First-principles data

Crystal; Symmetry; System; Theory; Remark; Result
Cu; Fm-3m; Cl-N pair (Cl on Cu's site and interstitial N), 108-site supercell, 3.84 Å apart, sharing 1 host neighbour, N beside 6 Cu; DFT-r2SCAN; -; "change in the relaxation volume on pairing 0.4 Å³; largest displacement of a host atom 0.20 Å; Bader charge of Cl -0.61 e; shortest Cl-Cu distance 2.43 Å; displacement of Cl off the lattice site 0.25 Å; Bader charge of N -1.21 e"
the reaction Co(CH3NC(CH3)NCH2)(Me-amd)* → Co(Me-amd)* + CH3NC(CH3)NCH2* on Co/Si-terminated CoSi(100); -; Me-amd: N,N'-dimethylacetamidinate; RPBE//rev-vdW-DF2; this method puts whole depositions too far uphill; reaction energy (each species adsorbed separately) -0.37 eV